First-principles data

At the r2SCAN level, B2 Hf1 K2 O6 (R3̄m) shows a static permittivity of 8.